Simulation summary

With DFT (r2SCAN), we obtain for GaTi$_4$Si (space group P4/mcc) a Ti 3d partial density of states at the Fermi level per eV per Ti atom of 0.90, a Ga 4s partial density of states at the Fermi level per eV per Ga atom of 0.012, a Ga 4p partial density of states at the Fermi level per eV per Ga atom of 0.26 and a Si 3p partial density of states at the Fermi level per eV per Si atom of 0.11.

With DFT (r2SCAN), we obtain for Heusler ZnNi$_2$Ge a Ni 3d partial density of states at the Fermi level per eV per Ni atom of 0.54, a Zn 3d partial density of states at the Fermi level per eV per Zn atom of 0.013, a Ge 4s partial density of states at the Fermi level per eV per Ge atom of 0.066 and a Ge 4p partial density of states at the Fermi level per eV per Ge atom of 0.37.

With DFT (r2SCAN), we obtain for Ga$_2$IrRh (space group P4/mmm) a Rh 4d partial density of states at the Fermi level per eV per Rh atom of 0.55, an Ir 5d partial density of states at the Fermi level per eV per Ir atom of 0.34, a Ga 4s partial density of states at the Fermi level per eV per Ga atom of 0.066 and a Ga 4p partial density of states at the Fermi level per eV per Ga atom of 0.12.

With DFT (r2SCAN), we obtain for Mg$_9$Y$_2$Sr (space group R$\bar{3}$m) a Sr 4d partial density of states at the Fermi level per eV per Sr atom of 1.00 and an Y 4d partial density of states at the Fermi level per eV per Y atom of 1.93.

Calculations on Au$_{10}$SrBa (space group Pmmm) with DFT (r2SCAN) yield a Ba 5d partial density of states at the Fermi level per eV per Ba atom of 0.59, a Sr 4d partial density of states at the Fermi level per eV per Sr atom of 0.45 and an Au 5d partial density of states at the Fermi level per eV per Au atom of 0.10.

Calculations on Ga$_{10}$PtY$_2$ (space group I4/mmm) with DFT (r2SCAN) yield an Y 4d partial density of states at the Fermi level per eV per Y atom of 0.27, a Pt 5d partial density of states at the Fermi level per eV per Pt atom of 0.074, a Ga 4s partial density of states at the Fermi level per eV per Ga atom of 0.064 and a Ga 4p partial density of states at the Fermi level per eV per Ga atom of 0.13.

With DFT (r2SCAN), we obtain for Ni$_2$Lu Laves phase (space group Fd$\bar{3}$m) a Lu 5d partial density of states at the Fermi level per eV per Lu atom of 0.34, a Lu 4f partial density of states at the Fermi level per eV per Lu atom of 0.004 and a Ni 3d partial density of states at the Fermi level per eV per Ni atom of 0.49.

With DFT (r2SCAN), we obtain for Rh$_9$MnW$_2$ (space group P4/mmm) a W 5d partial density of states at the Fermi level per eV per W atom of 0.29, a Mn 3d partial density of states at the Fermi level per eV per Mn atom of 0.29 and a Rh 4d partial density of states at the Fermi level per eV per Rh atom of 0.56.

Calculations on SnRh$_3$Sr$_2$ (space group R$\bar{3}$m) with DFT (r2SCAN) yield a Sr 4d partial density of states at the Fermi level per eV per Sr atom of 0.19, a Rh 4d partial density of states at the Fermi level per eV per Rh atom of 0.68, a Sn 5s partial density of states at the Fermi level per eV per Sn atom of 0.031 and a Sn 5p partial density of states at the Fermi level per eV per Sn atom of 0.46.

With DFT (r2SCAN), we obtain for PtCaSrBa$_2$ (space group P4/mmm) a Ba 5d partial density of states at the Fermi level per eV per Ba atom of 0.75, a Sr 4d partial density of states at the Fermi level per eV per Sr atom of 0.89, a Ca 3d partial density of states at the Fermi level per eV per Ca atom of 0.27 and a Pt 5d partial density of states at the Fermi level per eV per Pt atom of 0.060.

Calculations on Ca2Au2Sn (space group P4/mbm) with DFT (r2SCAN) yield a Ca 3d partial density of states at the Fermi level per eV per Ca atom of 0.27, an Au 5d partial density of states at the Fermi level per eV per Au atom of 0.040, a Sn 5s partial density of states at the Fermi level per eV per Sn atom of 0.038 and a Sn 5p partial density of states at the Fermi level per eV per Sn atom of 0.51.

Calculations on PtRh$_3$Ni$_3$ (space group R$\bar{3}$) with DFT (r2SCAN) yield a Ni 3d partial density of states at the Fermi level per eV per Ni atom of 1.11, a Rh 4d partial density of states at the Fermi level per eV per Rh atom of 1.17 and a Pt 5d partial density of states at the Fermi level per eV per Pt atom of 0.69.

Calculations on Mo$_6$NbTi (space group Amm2) with DFT (r2SCAN) yield a Ti 3d partial density of states at the Fermi level per eV per Ti atom of 0.51, a Nb 4d partial density of states at the Fermi level per eV per Nb atom of 0.36 and a Mo 4d partial density of states at the Fermi level per eV per Mo atom of 0.45.

With r2SCAN+rVV10, we obtain for La$_6$As$_3$SeS$_2$ (space group C2/m) a La 5d partial density of states at the Fermi level per eV per La atom of 0.56, a La 4f partial density of states at the Fermi level per eV per La atom of 0.10, an As 4s partial density of states at the Fermi level per eV per As atom of 0.001, an As 4p partial density of states at the Fermi level per eV per As atom of 0.074, a Se 4p partial density of states at the Fermi level per eV per Se atom of 0.059 and a S 3p partial density of states at the Fermi level per eV per S atom of 0.051.

Calculations on InAu$_6$La$_2$ (space group P$\bar{3}$m1) with DFT (r2SCAN) yield a La 5d partial density of states at the Fermi level per eV per La atom of 0.89, a La 4f partial density of states at the Fermi level per eV per La atom of 0.11, an Au 5d partial density of states at the Fermi level per eV per Au atom of 0.067, an In 5s partial density of states at the Fermi level per eV per In atom of 0.098 and an In 5p partial density of states at the Fermi level per eV per In atom of 0.49.

With DFT (r2SCAN), we obtain for RhCa$_5$ (space group Pnma) a Ca 3d partial density of states at the Fermi level per eV per Ca atom of 0.47 and a Rh 4d partial density of states at the Fermi level per eV per Rh atom of 0.21.

With DFT (r2SCAN), we obtain for Sn$_3$Sc$_2$ (space group Fdd2) a Sc 3d partial density of states at the Fermi level per eV per Sc atom of 0.68, a Sn 5s partial density of states at the Fermi level per eV per Sn atom of 0.043 and a Sn 5p partial density of states at the Fermi level per eV per Sn atom of 0.30.

Calculations on In$_{20}$Ni$_{11}$Tb$_4$ (space group C2/m) with DFT (r2SCAN) yield a Tb 5d partial density of states at the Fermi level per eV per Tb atom of 0.50, a Ni 3d partial density of states at the Fermi level per eV per Ni atom of 0.49, an In 5s partial density of states at the Fermi level per eV per In atom of 0.036 and an In 5p partial density of states at the Fermi level per eV per In atom of 0.22.

With DFT (r2SCAN), we obtain for GaZn$_2$Au$_4$Sr$_2$ (space group I4/mmm) a Sr 4d partial density of states at the Fermi level per eV per Sr atom of 0.47, an Au 5d partial density of states at the Fermi level per eV per Au atom of 0.055, a Zn 3d partial density of states at the Fermi level per eV per Zn atom of 0.007, a Ga 4s partial density of states at the Fermi level per eV per Ga atom of 0.079 and a Ga 4p partial density of states at the Fermi level per eV per Ga atom of 0.46.

With DFT (r2SCAN), we obtain for Al$_2$NiZr (space group R$\bar{3}$m) a Zr 4d partial density of states at the Fermi level per eV per Zr atom of 0.91, a Ni 3d partial density of states at the Fermi level per eV per Ni atom of 0.41 and an Al 3p partial density of states at the Fermi level per eV per Al atom of 0.20.

Calculations on Al$_2$GaRh (space group Cmcm) with DFT (r2SCAN) yield a Rh 4d partial density of states at the Fermi level per eV per Rh atom of 0.33, a Ga 4s partial density of states at the Fermi level per eV per Ga atom of 0.10, a Ga 4p partial density of states at the Fermi level per eV per Ga atom of 0.15 and an Al 3p partial density of states at the Fermi level per eV per Al atom of 0.20.

Calculations on CuMg3O4 (space group Pm-3m) with DFT (r2SCAN) yield a Cu 3d partial density of states at the Fermi level per eV per Cu atom of 0.70 and an O 2p partial density of states at the Fermi level per eV per O atom of 0.12.

Calculations on Cu$_3$AsSe$_2$S$_2$ (space group Fmm2) with DFT (r2SCAN) yield a Cu 3d partial density of states at the Fermi level per eV per Cu atom of 0.13, an As 4s partial density of states at the Fermi level per eV per As atom of 0.072, an As 4p partial density of states at the Fermi level per eV per As atom of 0.014, a Se 4p partial density of states at the Fermi level per eV per Se atom of 0.19 and a S 3p partial density of states at the Fermi level per eV per S atom of 0.15.

Calculations on Fe2RuRh9 (space group P4/mmm) with DFT (r2SCAN) yield a Fe 3d partial density of states at the Fermi level per eV per Fe atom of 0.46, a Ru 4d partial density of states at the Fermi level per eV per Ru atom of 1.37 and a Rh 4d partial density of states at the Fermi level per eV per Rh atom of 0.85.

Calculations on Sn$_3$AlBa (space group Cmcm) with DFT (r2SCAN) yield a Ba 5d partial density of states at the Fermi level per eV per Ba atom of 0.25, an Al 3p partial density of states at the Fermi level per eV per Al atom of 0.14, a Sn 5s partial density of states at the Fermi level per eV per Sn atom of 0.072 and a Sn 5p partial density of states at the Fermi level per eV per Sn atom of 0.33.

With DFT (r2SCAN), we obtain for Sn$_5$In$_6$Mg (space group Cmmm) an In 5s partial density of states at the Fermi level per eV per In atom of 0.14, an In 5p partial density of states at the Fermi level per eV per In atom of 0.27, a Sn 5s partial density of states at the Fermi level per eV per Sn atom of 0.084 and a Sn 5p partial density of states at the Fermi level per eV per Sn atom of 0.44.

Calculations on Co$_2$LaSbAs (space group P4/nmm) with DFT (r2SCAN) yield a La 5d partial density of states at the Fermi level per eV per La atom of 0.33, a La 4f partial density of states at the Fermi level per eV per La atom of 0.076, a Co 3d partial density of states at the Fermi level per eV per Co atom of 0.55, a Sb 5s partial density of states at the Fermi level per eV per Sb atom of 0.012, a Sb 5p partial density of states at the Fermi level per eV per Sb atom of 0.22 and an As 4s partial density of states at the Fermi level per eV per As atom of 0.016.

Calculations on In$_2$RhYb (space group Cmcm) with DFT (r2SCAN) yield an Yb 5d partial density of states at the Fermi level per eV per Yb atom of 0.32, an Yb 4f partial density of states at the Fermi level per eV per Yb atom of 1.35, a Rh 4d partial density of states at the Fermi level per eV per Rh atom of 0.46, an In 5s partial density of states at the Fermi level per eV per In atom of 0.040 and an In 5p partial density of states at the Fermi level per eV per In atom of 0.35.

Calculations on Ti3Ni20B6 (space group Fm-3m) with DFT (r2SCAN) yield a Ti 3d partial density of states at the Fermi level per eV per Ti atom of 1.02, a Ni 3d partial density of states at the Fermi level per eV per Ni atom of 0.68 and a B 2p partial density of states at the Fermi level per eV per B atom of 0.31.

With DFT (r2SCAN), we obtain for Ga$_2$Au$_2$HfSc (space group P$\bar{6}$m2) a Sc 3d partial density of states at the Fermi level per eV per Sc atom of 1.09, a Hf 5d partial density of states at the Fermi level per eV per Hf atom of 1.53, an Au 5d partial density of states at the Fermi level per eV per Au atom of 0.13, a Ga 4s partial density of states at the Fermi level per eV per Ga atom of 0.020 and a Ga 4p partial density of states at the Fermi level per eV per Ga atom of 0.33.

With r2SCAN+rVV10, we obtain for NiNb$_2$Se$_2$S$_4$ (space group C2/m) a Ni 3d partial density of states at the Fermi level per eV per Ni atom of 0.13, a Nb 4d partial density of states at the Fermi level per eV per Nb atom of 0.37, a Se 4p partial density of states at the Fermi level per eV per Se atom of 0.095 and a S 3p partial density of states at the Fermi level per eV per S atom of 0.056.

With DFT (r2SCAN), we obtain for Ni2Ru2Ir (space group P21/m) a Ni 3d partial density of states at the Fermi level per eV per Ni atom of 1.15, a Ru 4d partial density of states at the Fermi level per eV per Ru atom of 1.35 and an Ir 5d partial density of states at the Fermi level per eV per Ir atom of 0.72.